Formula  Symmetry  Case  Functional  Remark  Result
silicon (100) surface, 2×1 dimer reconstruction, with one hydrogen atom on each dimer atom  -  dicarbonyl(cyclopentadienyl)(ethyl)ruthenium adsorbed, 1.18 nm² of surface per supercell  transition-state theory on r²SCAN+rVV10  not checked against measurements  common logarithm of k_des in s⁻¹ for the molecularly adsorbed species leaving intact at 150 °C 12.6
(415̄1) twin boundary of WC-structured TaN  -  -  PBEsol  not checked against measurements; a lower structure may exist  separation energy 3.35 J m⁻²
substitutional F at the O site in low-density amorphous InGaZnO₄ (ρ = 5.53 g/cm³)  -  EF at CBM, vs. ½F₂ and ½O₂, original O-site coordination: 1 Ga (1.85 Å) + 2 Zn (1.87, 1.97 Å)  HSE06 (relaxed in HSE06)  a learned potential made the glass; not checked against measurements; one site in one model; includes a lasting rearrangement of the glass; the glass itself moved as HSE06 relaxed it  charged-state formation energy (q = -1) 0.35 eV
Al(CH3)2 adsorbed on Cu(111)  -  -  RPBE//rev-vdW-DF2  the same calculation in rev-vdW-DF2 missed its lab check  formation energy w.r.t. Al(s) + CH₄(g) + H₂(g) 1.10 eV
Sc₃PbB  Pm3̄m  relaxed using the r2SCAN functional  r²SCAN + Boltzmann transport with a constant mean free path  this method missed its lab check; the mean Hall coefficient's sign depends on the scattering that is assumed; the bands' parts of the mean Hall coefficient nearly cancel, so unequal scattering could change even its sign  ordinary Hall coefficient R0 in the weak-field limit at 295 K (negative for electron-like carriers) 1.25 ×10⁻¹⁰ m³/C
substitution step from [B(OH)₃] + HF to [BF(OH)₂] + H₂O in water  -  -  PBE0-D3(BJ)/SMD//B3LYP-D4 with no outer waters  not checked against measurements, and ωB97M-V/SMD's mean absolute error on binding constants is 8.1 log units  log Keq at 25 °C 2.3
CuAu-ordered GaAlAs2  P-4m2  B on As's site, an ordered alloy  DD-RSH-CAM  -  shortest B–Al bond length, q = 0 2.09 Å; Δr(B) from the lattice site, q = 0 0.07 Å; shortest B–Al bond length, q = -1 2.09 Å; Δr(B) from the lattice site, q = -1 0.05 Å; shortest B–Ga bond length, q = -2 2.08 Å; Δr(B) from the lattice site, q = -2 0.02 Å
gas-phase dissociative ionization e⁻ + InMe(NH2) → In(NH2)⁺ + CH3 + 2 e⁻  -  -  CCSD(T)//ωB97X-D3(BJ)  not checked against measurements  thermodynamic threshold (T = 0 K) 8.66 eV